DFT results

r²SCAN on r²SCAN+rVV10 geometries predicts that a surface Si atom (bonded to 3 C, and to C of the adsorbate; 0.1 Å above the adsorbate-free surface's top heavy atom) beside reacted SiMe3(NMe2) (split into C4H12NSi (on C and Si) and CH3 (on Si)) on 4H-SiC (11-20), clean (surface coverage 0.93 nm⁻²) (remark: other products may be lower) has a ground-state partial charge on Si from Bader analysis of 2.76 e and a Bader charge of Si with the core hole (hole charge included) of 1.70 e.